Calculated properties

Formula  Space group  System  Theory  Remark  Result
PdZnSr3O6  R-3c, No. 167  N substituting for O (N_O)  r2SCAN with HSE06 band edges  -  no. of unpaired e⁻ (charge +2) 1; no. of unpaired e⁻ (charge +1) 2; no. of unpaired e⁻ (charge 0) 1; no. of unpaired e⁻ (charge -1) 0.00
Bi2MgO5  Pbca  F on O's site, site 8c at 0.32 0.17 0.27, in equilibrium with the phases into which the crystal would decompose  r2SCAN with HSE06 band edges  -  energy of formation for net charge +1 with the electron chemical potential at the VBM -0.60 eV; energy of formation for net charge 0 with the electron chemical potential at the VBM 1.05 eV
monoclinic hafnium oxide  P21/c, No. 14  vacancy on the O sublattice (V_O), reduced coordinates (0.43, 0.17, 0.66), position 4e  r2SCAN with HSE06 band edges  further charges may be stable  charge-state transition level (+2/+1) referenced to the VBM 3.54 eV; charge-state transition level (+2/+1) under the CBM 2.15 eV; charge-state transition level (+1/0) referenced to the VBM 4.08 eV; charge-state transition level (+1/0) under the CBM 1.61 eV; charge-state transition level (0/-1) referenced to the VBM 5.28 eV; charge-state transition level (0/-1) under the CBM 0.41 eV
C6H2PO2F5  P21, No. 4  vacancy on the F sublattice (V_F), 2a site (0.21, 0.46, 0.24), most favorable growth conditions for the defect  r2SCAN+rVV10 with HSE06 band edges  -  formation energy with the Fermi level at midgap 1.52 eV
VTiO4 (010)  P21/c, No. 14  terminated by 2 O over TiV  r2SCAN+U  -  site-projected magnetic moment of the outermost V atoms 0.70 μ_B
W2C  Pbcn  (010) surface, ending in W2C over W2C  DFT (r2SCAN)  -  surface energy per unit area 3.24 J/m^2
Al8ScCa3 (10-11)  R3m, No. 160  terminated by half a layer of Al over Ca, 3 Al, Ca, Al and Sc and, on the other side, terminated by half a layer of Al over Ca, 3 Al and Sc  DFT (r2SCAN)  -  average surface energy 1.04 J/m^2; isotropic part of the mean tensile surface stress 1.0 N/m
AlGa3O6 (01-12)  R-3, No. 148  terminated by 2 O over 2 Ga, from the bulk band edges  DFT (r2SCAN)  -  electron affinity χ 4.18 eV
LaCuOSe (lanthanum copper oxyselenide)  P4/nmm, No. 129  Zr substituting for La (Zr_La)  hybrid DFT (HSE06)  -  charge-state transition level (+1/0) referenced to the VBM 1.81 eV; charge-state transition level (+1/0) under the CBM 0.90 eV
CeCoAl  C2/m  (100) surface, ending in Al over Ce  DFT (r2SCAN)  -  WF 3.74 eV
Zn4Te3Se (110)  P-43m, No. 215  terminated by Zn2TeSe over Zn2Te2 and, on the other side, terminated by Zn2Te2 over Zn2TeSe  r2SCAN+rVV10  -  average surface energy 0.44 J/m^2; isotropic part of the mean tensile surface stress 0.3 N/m
chalcopyrite SnBeAs2  -  -  r2SCAN with HSE06 band edges  -  p-type limit of E_F − E_V -0.39 eV; n-type doping limit below the CBM 0.06 eV
MgGeO3 (magnesium metagermanate)  Pbca, No. 61  Cl substituting for O (Cl_O), Wyckoff position 8c at (0.03, 0.69, 0.49), growth conditions giving the defect its lowest formation energy  r2SCAN with HSE06 band edges  -  formation energy with the Fermi level at midgap 0.88 eV
Ba2GeTe2Se2  P21/m, No. 11  N substituting for Te (N_Te), crystallographic site 2e at (0.61, 0.25, 0.91), synthesis conditions most favoring the defect  r2SCAN+rVV10 with HSE06 band edges  -  formation energy with the Fermi level at midgap 3.50 eV
cation-ordered orthorhombic zinc titanium nitride (010)  -  terminated by ZnTiN2 over ZnTiN2, pattern: 1 of 2 that end so  DFT (r2SCAN)  -  unoccupied surface-state position below the conduction band edge 0.39 eV; tensile surface stress τ averaged over in-plane directions 0.4 N/m
HgZnTe2  P-4m2  F on Te's site  hybrid DFT (HSE06)  -  charge-state transition level (+1/-1) referenced to the VBM 0.74 eV; charge-state transition level (+1/-1) under the CBM 0.23 eV
InGaZnO4 (IGZO)  P2/m, No. 10  F–W complex (F_O–W_In), ordered alloy phase  DFT (r2SCAN)  -  charge-state transition level (+3/+2) referenced to the VBM 1.55 eV
ZnSO4 (zinc sulfate)  Pnma, No. 62  Cu at an interstitial site (Cu_i), optimal growth conditions for forming the defect  r2SCAN with HSE06 band edges  further charges may be stable; By its imaginary polar vibration the perfect crystal would distort at 0 K, and these numbers are for the undistorted form  energy of formation for net charge +3 with the electron chemical potential at the VBM -4.30 eV; energy of formation for net charge +2 with the electron chemical potential at the VBM -4.09 eV; energy of formation for net charge +1 with the electron chemical potential at the VBM -1.69 eV
orthorhombic scandium molybdate  -  O self-interstitial (O_i)  hybrid DFT (HSE06)  -  charge-state transition level (+2/+1) referenced to the VBM 0.69 eV; charge-state transition level (+2/+1) under the CBM 4.46 eV; charge-state transition level (+1/0) referenced to the VBM 1.32 eV; charge-state transition level (+1/0) under the CBM 3.83 eV; charge-state transition level (0/-2) referenced to the VBM 3.45 eV; charge-state transition level (0/-2) under the CBM 1.70 eV
Al2SiO5  Pnnm  self-trapped electron  DFT (r2SCAN)  no self-trapped carrier was found  self-trapping energy 0.00 eV
Er3NdS6  P21/m, No. 11  antisite Er on the Nd sublattice (Er_Nd), optimal growth conditions for forming the defect  r2SCAN with HSE06 band edges  -  formation energy with the Fermi level at midgap 0.27 eV
Al2PtY (010)  Cmcm, No. 63  terminated by Y over 2 Al  DFT (r2SCAN)  -  tensile surface stress τ averaged over in-plane directions 0.7 N/m
CaB12H12 (calcium dodecahydro-closo-dodecaborate)  C2/c, No. 15  vacancy on the H sublattice (V_H), at (0.23, 0.46, 0.4), Wyckoff 8f, μ_i from equilibrium with the crystal's decomposition phases  r2SCAN with HSE06 band edges  further charges may be stable  formation energy with the Fermi level at midgap 1.70 eV
scheelite-type BaMoO4  I41/a  Mo vacancy, in the growth that favours it most  r2SCAN with HSE06 band edges  -  formation energy with the Fermi level at midgap 4.75 eV
AlCu (20-1)  C2/m, No. 12  terminated by Al over Cu  DFT (r2SCAN)  -  tensile surface stress τ averaged over in-plane directions -0.9 N/m
Hg3Se2Cl2  I213, No. 199  antisite Cl on the Se sublattice (Cl_Se), optimal growth conditions for forming the defect  r2SCAN+rVV10 with HSE06 band edges  -  energy of formation for net charge +1 with the electron chemical potential at the VBM -1.07 eV; energy of formation for net charge -1 with the electron chemical potential at the VBM 3.12 eV
In2Ba4Te2S5 (100)  P4/mbm, No. 127  terminated by Te over BaS2  r2SCAN+rVV10  -  calculated forbidden gap width at the crystal surface 2.39 eV
baddeleyite (zirconia)  -  Al–N complex (Al_Zr–N_O)  hybrid DFT (HSE06)  the host may rearrange around Al_Zr–N_O(0)  metastable charge-state transition level (+1/0) referenced to the VBM 2.16 eV; metastable charge-state transition level (+1/0) under the CBM 3.05 eV; metastable charge-state transition level (0/-1) referenced to the VBM 2.81 eV; metastable charge-state transition level (0/-1) under the CBM 2.40 eV
Zn5Se4S  R3m, No. 160  vacancy on the S sublattice (V_S)  r2SCAN with HSE06 band edges  further charges may be stable  zero-phonon line (ZPL) for electron capture at q = +1 1.60 eV; E_rel (e⁻ capture at q = +1) 1.24 eV; average phonon energy ⟨ħω⟩ for electron trapping at a defect of charge +1 12 meV; Huang–Rhys factor S (lower bound, electron capture, q = +1) 102.1; classical electron capture barrier for charge state +1 0.03 eV
beta-silicon nitride  -  Hf–vacancy complex (Hf_Si–V_Si)  hybrid DFT (HSE06)  Hf_Si–v_Si(-4) may not be converged; Hf_Si–v_Si can rearrange into a lower defect; v_Si can rearrange into a lower defect  association energy (isolated defects minus complex) for E_F at midgap 1.68 eV
CdBeSi2P4 (001)  I-4, No. 82  terminated by half a layer of P over BeSi, from the bulk band edges  hybrid DFT (HSE06)  -  electron affinity χ 4.33 eV
AuBiOTe (111)  P4/nmm, No. 129  terminated by half a layer of Au over Bi, from the bulk band edges  hybrid DFT (HSE06)  -  ionisation energy 4.90 eV